First-principles data

Task: estimate the r2SCAN result for bismuth on the yttrium site (site 2 of 2) in SnY3Te2 [#12] (sublattice concentration 1/15).
Answer: a 7.612 Å, lattice parameter b 13.29 Å, c-axis lattice parameter 4.408 Å, average distance from the dopant site to its 6 nearest neighbors 3.263 Å and lattice volume change on a per-atom basis 1.563 %

Q: What does r²SCAN+D3(BJ) give for titanium on the platinum site in 1T-PtS2 (sublattice concentration 1/9)?
A: The a is 3.515 Å, the c-axis lattice parameter is 5.377 Å, the average distance from the dopant site to its 6 nearest neighbors is 2.443 Å and the lattice volume change on a per-atom basis is 2.187 %.

Q: What does HSE06 give for La2AcO4Br [#123]?
A: The a is 4.146 Å, the c-axis lattice parameter is 9.716 Å, the volumetric mass density is 6.449 g cm⁻³, the average distance from each atom to its closest neighbor is 2.516 Å and the average distance d_avg from Br to the 20 nearest atoms is 3.878 Å.

Task: estimate the r²SCAN+D3(BJ) result for beryllium on the gallium site in β-GaSe [#194] (doped with 25% beryllium).
Answer: a 3.714 Å, c-axis lattice parameter 15.38 Å, average distance from the dopant site to its 4 nearest neighbors 2.244 Å and lattice volume change on a per-atom basis -6.257 %